First-principles data

crystal  theory  remark  result
Cu(111) on TeO2(101) (paratellurite structure)  r²SCAN+rVV10  this method failed a lab check: a work of adhesion's change between two substrates  work of separation 0.780 J m-2; min(W_sep, 2γ_metal) 0.780 J m-2; θc 125 °
MnIr(112)/Hf5Si3(10-10) junction  r²SCAN+rVV10  -  work of separation 4.91 J m-2; smallest cross-interface atomic separation 2.34 Å; contact potential across the interface 0.480 eV
Sr2Ta2O7(010)/tetragonal BaTiO3(100) junction, fit 3  r²SCAN+rVV10  -  work of separation 1.44 J m-2; smallest cross-interface atomic separation 2.07 Å; interface dipole -0.627 eV
Ag2O(110)/cubic GeTe(110) junction, fit 2  r²SCAN+rVV10  -  work of separation 1.06 J m-2; smallest cross-interface atomic separation 1.73 Å; interface dipole 0.130 eV
SmSF(001)/InP(100) junction  r²SCAN+rVV10  -  work of separation 0.302 J m-2; smallest cross-interface atomic separation 2.93 Å; interface dipole 0.256 eV
Fm-3m Au(100) on I4mm BaSrTi2O6(110) [perovskite (100)]  r²SCAN+rVV10  this method failed a lab check: work of separation  work of separation 0.933 J m-2
Li(100)/MnPd(001) junction  r²SCAN+rVV10  -  work of separation 2.51 J m-2; smallest cross-interface atomic separation 2.55 Å; contact potential across the interface -1.74 eV
Co2FeSi(110)/Pd3Sn(110) junction  r²SCAN+rVV10  -  work of separation 3.70 J m-2; smallest cross-interface atomic separation 2.41 Å; contact potential across the interface 0.574 eV
Fm-3m Pb(111) on P63/mmc Ti2GaC(0001)  r²SCAN+rVV10  -  work of separation 2.68 J m-2; smallest cross-interface atomic separation 2.83 Å; contact potential across the interface -1.22 eV
BaO(100)/Ba3P2O8(01-15) junction  r²SCAN+rVV10  -  work of separation 0.647 J m-2; smallest cross-interface atomic separation 2.48 Å; interface dipole -1.30 eV
tetragonal GeO2(100)/NaCl(100) junction  r²SCAN+rVV10  -  work of separation 0.201 J m-2; smallest cross-interface atomic separation 2.80 Å; interface dipole -0.00897 eV
Al(100)/BaSnO3(100) junction  r²SCAN+rVV10  this method failed a lab check: work of separation  work of separation 2.24 J m-2
AgGaS2(101)/LiRhO2(10-14) junction  r²SCAN+rVV10  -  work of separation 1.13 J m-2; smallest cross-interface atomic separation 1.91 Å; interface dipole 1.59 eV
WSi2(001)/Cu(100) junction  r²SCAN+rVV10  -  work of separation 3.39 J m-2; smallest cross-interface atomic separation 2.22 Å; contact potential across the interface -0.0565 eV
LaGa2(10-12)/Sr2Nb5O9(001) junction  r²SCAN+rVV10  -  work of separation 2.03 J m-2; smallest cross-interface atomic separation 2.52 Å; contact potential across the interface -0.247 eV
YScO3(100)/La2Zr2O7(110) junction  r²SCAN+rVV10  -  work of separation 1.15 J m-2; smallest cross-interface atomic separation 2.15 Å; interface dipole 0.154 eV
Cr(110)/TiAl-terminated antiperovskite-structured Ti3AlC(111) interface  r²SCAN+rVV10  -  work of separation 4.44 J m-2; min(W_sep, 2γ_metal) 4.44 J m-2; θc 65.4 °; interfacial distance 2.24 Å
ZnP2(001)/monoclinic BiVO4(010) junction  r²SCAN+rVV10  -  work of separation 0.859 J m-2; smallest cross-interface atomic separation 2.01 Å; interface dipole -0.578 eV
NaO(10-10)/CuInS2(110) junction  r²SCAN+rVV10  -  work of separation 0.988 J m-2; smallest cross-interface atomic separation 2.18 Å; interface dipole -2.39 eV
cubic CdSe(110)/B2O3(01-11) junction  r²SCAN+rVV10  -  work of separation 0.200 J m-2; smallest cross-interface atomic separation 2.71 Å; interface dipole 0.166 eV
YPt3(110)/Sc2O3(110) junction  r²SCAN+rVV10  this method failed a lab check: work of separation  work of separation 1.57 J m-2
I41md NbP(101) on Pm-3m RbGeI3(100), fit 3  r²SCAN+rVV10  this method failed a lab check: work of separation  work of separation 1.16 J m-2
Y2BiO2(101)/Dy2O3(110) junction  r²SCAN+rVV10  this method failed a lab check: work of separation  work of separation 1.79 J m-2
BaZnF4(010)/tetragonal ZrO2(100) junction  r²SCAN+rVV10  -  work of separation 0.926 J m-2; smallest cross-interface atomic separation 2.20 Å; interface dipole -0.408 eV